compound  space group  functional  result
rock-salt tin(II) selenide  Fm-3m  HSE06 + SOC  intrinsic carrier concentration n_i at T = 300 K 5.7e+17 cm⁻³; intrinsic carrier concentration n_i at T = 600 K 8.9e+18 cm⁻³; intrinsic carrier concentration n_i at T = 900 K 2.9e+19 cm⁻³
Ba2SrO3  Fddd  DFT (r2SCAN)  average second-order on-site IFC of Ba atoms 92 N/m; average second-order on-site IFC of Sr atoms 100 N/m; average second-order on-site IFC of O atoms 64 N/m